Simulation summary

## (010)-oriented tantala surface (space group No. 65), film thickness 6.5 Å
DFT-PBEsol results
electron affinity: 3.77 eV
measured: Ta2O5 (phase not stated): electron affinity 3.3 eV

## BiTaS$_2$Se$_2$ (space group No. 8)
rSCAN results
density of states within about 0.2 eV of the Fermi level: 0.211 states/eV per atom

## (110)-oriented InGa$_2$P$_3$ surface (space group No. 36), film thickness 11.7 Å
DFT-PBE results
surface energy: 0.57 J/m²

## Ge$_2$SbBiS$_5$ (space group No. 156)
optB88-vdW results
volume: 23.4 Å³ per atom

## InGaAlAs3 (space group Imm2), (100) surface, 4.1 Å film
DFT (LDA) results
electron affinity: 3.75 eV

## zinc-blende HgSe (space group F-43m), (110) surface, 6.5 Å film
DFT (LDA) results
electron affinity: 4.91 eV

## HfTi$_2$ (space group No. 164), V$_{\mathrm{Ti}}^{0}$ (next to 3 Hf and 9 Ti), supercell of 24 atoms, under titanium-rich conditions
DFT-PBEsol results
formation energy: 2.12 eV

## ZnCdO2 (space group P4/mmm), (110) surface, 4.6 Å film
DFT-r2SCAN results
electron affinity: 4.32 eV

## InAlPAs (space group No. 160), In$_{\mathrm{P}}^{0}$, 28-atom supercell, referenced to the pure elements
MACE-MPA-0 (machine-learned potential) results
formation energy: 2.40 eV

## TiS2 (space group I-42d), (110) surface, 5.7 Å film
DFT-PBE results
electron affinity: 5.39 eV

## Zr$_3$WCoRuSi$_3$ (space group No. 6)
DFT-PBE results
density of states within about 0.4 eV of the Fermi level: 0.502 states/eV per atom
energy of mixing from Zr3WRu2Si3 and Zr3WCo2Si3 in the Amm2 structure: -0.518 meV/atom

## MoWTa$_2$P$_4$ (space group Cm, No. 8), $\mathrm{Mo_{Ta}}^{×}$ (site 1 of 2), 24-atom supercell
DFT-r2SCAN results
mean outward shift of the defect site's first shell of neighbours: -0.021 Å
largest shift of a host atom: 0.027 Å